Calculated properties

| Formula | Space group | System | Theory | Result |
|---|---|---|---|---|
| MgTaN<sub>2</sub> | #141 | - | r²SCAN | unit-cell parameter a 4.288 Å; unit cell dimension c 8.842 Å; ρ<sub>calc</sub> 9.530 g cm⁻³; average nearest-neighbor distance 2.144 Å; separation of the closest pair of atoms 2.144 Å |
| LaRhGa | #129 | Pb<sub>Ga</sub> defect, substitution level 1/8 | r²SCAN | unit-cell parameter a 4.365 Å; unit cell dimension c 7.242 Å; mean dopant-site bond length (CN = 4) 2.791 Å; atomic volume change ΔΩ/Ω<sub>0</sub> 2.165 % |